DFT results

clean (110) face of GeO2 in the tetragonal rutile structure, etch step SOCl2(g) → Cl (on 1 Ge) + SOCl (on 1 Ge and 1 O) (SOCl2 breaking its S-Cl bond), 1.07 nm² slab model
functional: r²SCAN+rVV10
remark: sensitive to the slab's thickness; charges from the smooth valence density
Bader charge on the reacting Ge in the TS: 2.46 e
Bader charge on the reacting O in the TS: -1.22 e
Bader charge on the reacting S in the TS: 1.83 e
Bader charge on the reacting Cl in the TS: -0.42 e